DFT results

MgFeSn (space group P4/nmm), spins 90° spiral
functional: BLYP
electronic density of states near the Fermi level (within about 0.4 eV): 0.841 states/eV per atom
highest spin magnetic moment among all atomic sites: 2.453 Bohr magnetons
energy relative to the FM-initialized state: 89.45 meV per Fe atom

TiB2 (space group R-3m, no. 166)
functional: SCAN
remark: doubtful: it includes the strain energy of another functional's geometry
ΔH_f: -0.70 eV atom⁻¹
experiment: TiB2 (P6/mmm): formation enthalpy = -323.8 kJ/mol (298 K)

Li3SbO4 (space group I4/mmm)
functional: vdW-DF2
bulk modulus K: 76 GPa

TiTaNiGe5 (space group P4/mmm, no. 123)
functional: r2SCAN
electronic density of states near the Fermi level (within about 0.2 eV): 0.537 states/eV per atom

Sc2PdCu2 (space group I4/mmm)
functional: PET-MAD-S 1.6 (machine-learned potential)
lowest zone-centre optic mode frequency (negative when imaginary): 113.9 1/cm

Co2Cu2Ni3 (space group Cm, no. 8)
functional: r2SCAN
cell volume per atom: 10.9 Å³/atom

SO2 (space group Aea2, no. 41), at 2 GPa
functional: TM
average electron effective mass: 2.22 m₀

Lu4PdPtAl2 (space group Pmm2, no. 25)
functional: r²SCAN-L
remark: doubtful: it includes the strain energy of another functional's geometry
ΔH_f: -0.74 eV atom⁻¹

CaNiCl6 (space group R-3)
functional: PET-OMAD-S (machine-learned potential)
C44: 17.52 GPa
polycrystalline Poisson's ratio ν (Hill average): 0.341
longitudinal sound speed in the polycrystalline material: 3.910 km/s
polycrystalline shear wave velocity: 1.922 km/s
Debye temperature from elastic constants: 228.8 K

Cu2CdSnO4 (space group C2)
functional: rev-vdW-DF2+SOC
magnetization M: 0.00 μ_B/atom

CoNiCu4Al4 (space group Cm, no. 8), -0.5% uniaxial strain along [001]
functional: r2SCAN
maximum distance from Co to its first-shell neighbors: 2.710 Å
mean transverse strain ε_trans: 0.144 %

CePtPO (space group P4/nmm, no. 129)
functional: PBEsol
ΔH_f: -1.95 eV atom⁻¹

Mo2W2S7Te (space group P3m1), +0.8% uniaxial strain along [11-20]
functional: HSE06+D3
mean transverse strain ε_trans: -0.118 %

Y2SO6 (space group I-42m, no. 121)
functional: rMS-RPBEl
average electron effective mass: 1.11 m₀

Pb3FeNb2O9 (space group P-3m1, no. 164), on the lattice of Ba3FeNb2O9
functional: r²SCAN+rVV10
electronic density of states near the Fermi level (within about 0.4 eV): 0.146 states/eV per atom
spin polarization near E_F: -83.43 %
highest spin magnetic moment among all atomic sites: 3.690 Bohr magnetons

AlB2N3 (space group P63/m, no. 176)
functional: r²SCAN+rVV10
cell volume per atom: 10.3 Å³/atom

VO2(R), +1.2% uniaxial strain along [110]
functional: OFR2
electronic density of states near the Fermi level (within about 0.2 eV): 0.480 states/eV per atom
spin polarization near E_F: 99.86 %
highest spin magnetic moment among all atomic sites: 1.090 Bohr magnetons

CrAs2 (space group P63/mmc, no. 194)
functional: MS2
cell volume per atom: 16.7 Å³/atom

YRu3AlAs (space group P-6m2)
functional: PBEsol
cell volume per atom: 16.5 Å³/atom

ZrPt3Se5Te3 (space group P3m1)
functional: PET-OMAD-S (machine-learned potential)
remark: doubtful: it includes the strain energy of another functional's geometry
ΔH_f: -0.51 eV atom⁻¹

SnS2 (space group R-3m), +1.5% biaxial strain in the (10-10) plane
functional: r²SCAN+D3(BJ)
remark: doubtful
hole effective mass (harmonic mean over directions): 1.425 m₀

Co2Sn3 (space group P-4c2, no. 116), -1% biaxial strain in the (001) plane
functional: PBEsol
remark: doubtful
magnetization M: 0.17 μ_B/atom

Ta3RhCo4Ir4 (space group P2/m, no. 10)
functional: r2SCAN
remark: doubtful: the cells may be in different spin or electronic states, so their differences needn't come from the stated change
ΔH_f: -0.43 eV atom⁻¹

YCoNi3Sn6 (space group Cm, no. 8), -1% biaxial strain in the (001) plane
functional: MACE-MPA-0 (machine-learned potential)
strain energy per atom: 1.551 meV per atom
direction-averaged in-plane stress σ_ip (positive for tension): -1.286 GPa

Mo6AlSi (space group P4/mmm, no. 123)
functional: WC
electronic density of states near the Fermi level (within about 0.2 eV): 0.853 states/eV per atom

RhCoPtAl (space group Pmmm, no. 47), spins 120° spiral
functional: HSE06
calculated band-gap energy: 0.00 eV

PbZn4S5 (space group I4/mmm, no. 139)
functional: PBEsol
reflectance (589 nm): 39.85 %
refractive index at 589 nm: 3.765
extinction coefficient k at 589 nm: 1.526
refractive index at 193 nm: 1.382
extinction coefficient k at 193 nm: 2.147

Pb8S5Se3 (space group C2/m), C2/m order with 46% unlike pairs
functional: r2SCAN
ΔH_f: -0.67 eV atom⁻¹

Hf3Nb3Ir2 (space group Pmm2, no. 25)
functional: PBEsol
bulk modulus K: 200 GPa

BaSrLaTaO6 (space group Cm, no. 8), -1.5% uniaxial strain along [001]
functional: HSE06
calculated band-gap energy: 5.19 eV

Cu3TaS3Te (space group R3m, no. 160)
functional: PBEsol
remark: without LO-TO splitting
ω_max(Γ): 409 1/cm

Mg2LaSbO6 (space group R3)
functional: PBEsol
lowest zone-centre optic mode frequency (negative when imaginary): 118.2 1/cm
average ε_∞: 4.065
static refractive index n(0) averaged over directions: 2.016
linear birefringence (e-ray index minus o-ray index): -0.053